First-principles data

When Ga₂Al₁₀SiAs₅Sb₆ (space group P3m1) (pair arrangement: intermediate) is calculated with r2SCAN (remark: doubtful: the reference from which the result counts may be unsound), the defect–defect interaction energy (negative if attractive) is -0.040 eV.
We ran rVV10 on In₈MgSe₇ (space group P3m1) (pair in the far arrangement) (remark: doubtful) and found that its defect–defect interaction energy (negative if attractive) is -0.903 eV.
When Sr₄Sn₂PO₇ (space group Cm) (pair arrangement: intermediate) is calculated with r2SCAN+D3(BJ), the defect–defect interaction energy (negative if attractive) is -4.191 eV.
When Al₂₅Te₂P₂₇ (space group Imm2) (pair arrangement: intermediate) is calculated with r2SCAN+D3(BJ)-ATM (remark: doubtful), the defect–defect interaction energy (negative if attractive) is -0.258 eV.
We ran LC-ωPBE on Cs₆Na₃Ir₃O₂Cl₁₆ (space group P1) (pair arrangement: intermediate) (remark: doubtful: it includes the strain energy of another functional's geometry) and found that its defect–defect interaction energy (negative if attractive) is -0.017 eV.
When Ti₃Sn₁₂S₁₅P₂Se₁₃ (space group Cm) (pair in the far arrangement) is calculated with rVV10 (remark: doubtful), the defect–defect interaction energy (negative if attractive) is -0.023 eV.
When Ta8Nb2C7S (space group C2/m) (middle pair) is calculated with HISS (remark: doubtful: it includes the strain energy of another functional's geometry), the defect–defect interaction energy (negative if attractive) is 0.125 eV.
When CdIn₅Al₆N₁₂ (space group Amm2) (two dopants in close proximity) is calculated with MACE-MPA-0 (machine-learned potential), the defect–defect interaction energy (negative if attractive) is 0.351 eV.